DFT results

r2SCAN run on Ba3WN4 [I-43m] finished: E_f = -0.91 eV per atom
HSE06 run on Sb2TeSe2 [R3m] finished: calculated bandgap energy = 0.64 eV